tetragonal VPd6Tl (space group #123) was studied in r²SCAN, where its formation energy from the elements equals -0.28 eV atom⁻¹.
orthorhombic La2CuZn3 (space group #25) was studied in r²SCAN, where its shortest Cu–Zn bond length equals 2.61 angstrom, its shortest Zn–Zn distance equals 2.62 angstrom, its shortest La–Cu bond length equals 3.16 angstrom and its shortest La–Zn bond length equals 3.16 angstrom.
monoclinic Sc2Hf2Zr3 (space group #12) was studied in r²SCAN, where its imaginary part of the interband dielectric function at 0.5 eV equals 77, its imaginary part of the interband dielectric function at 0.75 eV equals 46, its imaginary part of the interband dielectric function at 1 eV equals 35, its imaginary part of the interband dielectric function at 1.25 eV equals 28, its imaginary part of the interband dielectric function at 1.5 eV equals 23 and its imaginary part of the interband dielectric function at 2 eV equals 21.
Within r2SCAN shifted to the HSE06 gap, rhombohedral CdAl4P4Se (space group #160) is found to have an ordinary index n_o at 589 nm (E ⊥ c) of 2.81 and a refractive index n_c at 589 nm of 2.90.
tetragonal Sr2Pd3AgGe4 (space group #115) was studied in r²SCAN, where its shortest Pd–Ge bond length equals 2.53 angstrom, its shortest Ag–Ge bond length equals 2.60 angstrom and its shortest Sr–Ge bond length equals 3.36 angstrom.
Li5SbS4 (space group Immm) was studied in r²SCAN, where its 5s-projected electron count per Sb site in the occupied bands equals 1.9, its VBM-referenced center of mass of the occupied Sb 5s partial DOS equals -8.03 eV, its 5p-projected electron count per Sb site in the occupied bands equals 2.3, its 3p-projected electron count per S site in the occupied bands equals 5.1 and its VBM-referenced center of mass of the occupied S 3p partial DOS equals -2.75 eV.
monoclinic Ca3AsP (space group #15) was studied in r2SCAN+rVV10, where its energy above the convex hull equals 107 meV atom⁻¹, its atomization energy per atom equals 3.90 eV atom⁻¹ and its volumetric mass density equals 2.61 g/cm^3.
Ca3ZnAl3Si2 (space group P-62m) was studied in r²SCAN, where its shortest Al–Si bond length equals 2.69 angstrom, its shortest Zn–Al bond length equals 2.77 angstrom and its shortest Ca–Zn bond length equals 2.92 angstrom.
Within r2SCAN+rVV10, rhombohedral TlCaSBr (space group #160) is found to have a VB1–VB2 splitting of 0.69 eV.
trigonal Fr3Br2Cl (space group #164) was studied in HSE06, where its computed energy gap equals 5.12 eV.
Within r2SCAN+U, monoclinic BaFe2F7 (space group #14) is found to have an atomic volume of 13.6 Å^3/atom.
Within r2SCAN+U, tetragonal La2MnAlO6 (space group #123) (remark: metallic, and in good metals electrons carry most of the heat) is found to have a K/G of 1.82, a P-wave velocity V_P of 7.21 km/s, a shear wave velocity of 4.06 km/s, a Debye sound velocity v_D of 4.51 km/s, a T_D of 597 K and a minimum lattice thermal conductivity of 1.7 W/m·K.
Co2NiSi (space group I-4m2) was studied in r²SCAN, where its saturation magnetization equals 0.75 T and its electron spin polarisation at ε_F equals -35 %.
Within r²SCAN, orthorhombic V4AlC2 (space group #63) is found to have a plasma frequency of 3.03 eV, an RMS Fermi velocity of 2.74 ×10⁵ m/s, a product of resistivity and mean free path of 15.4 ×10⁻¹⁶ Ω m², a lowest free-carrier plasma energy of 2.06 eV, a maximum Drude plasma frequency of 3.85 eV and a ρ × λ (best axis) of 9.63 ×10⁻¹⁶ Ω m².
Within r²SCAN, rhombohedral Y2MnIr3 (space group #166) is found to have a real relative permittivity (n² − k²) at 633 nm of -1.4 and an Im(ε) at 633 nm of 21.
monoclinic CsLiF2 (space group #15) was studied in HSE06, where its computed energy gap equals 8.56 eV.